Calculations on Hf3SeTe5 (P3m1) with rev-vdW-DF2 yield a computed band gap of 0.0 eV.